According to r2SCAN, Cl adatom on fcc Ir(100), one per surface cell (surface unit cell of area 118 Å²) has a mean Ir-Cl bond length between added atoms and substrate of 2.38 Å.